compound; space group; method; result
Re₂BC; P3̄m1; GGA-PBEsol; "G-modulus 282 GPa; Young's modulus 688 GPa"
CaBAsO₅; P3₁; r²SCAN; magnetic moment 0.00 μB/atom
Y3Si4; Cmcm; r²SCAN; magnetic moment 0.00 μB/atom
Y4CuTe3; Pm-3m; r2SCAN+rVV10; "G-modulus 27 GPa; Young's modulus 73 GPa"
ScGa₂As₂Te₂; P3̄m1; r2SCAN+rVV10; B0 33 GPa
Ac4SbSi2O8F; P21/m; r²SCAN; "G-modulus 41 GPa; Young's modulus 108 GPa"
Sm₂BiSb(101̄1); P6₃/mmc; r²SCAN; surface energy γ 0.90 J/m2
Sc3Mo8N16; R-3m; r²SCAN; volume per atom 10.1 Å3/atom